DFT results

Q: What does HSE12s give for the BeZn2Se2Te (11-20) surface (P3m1, No. 156) (9.9 Å film)?
A: The ionization potential is 6.19 eV.

Q: What does rMS-RPBEl give for the PbBrI (1 1 0) surface (Pnma, No. 62) (10.0 Å film)?
A: The ionization potential is 6.06 eV.